compound  space group  case  method  transition level above valence band (+1/0) [eV]  transition level below conduction band (+1/0) [eV]  transition level above valence band (0/-1) [eV]  transition level below conduction band (0/-1) [eV]
AgGaGeS<sub>4</sub> (AGGS)  #82  Ge<sub>Ga</sub> defect  r²SCAN with HSE06 band edges  2.16  0.91  2.21  0.86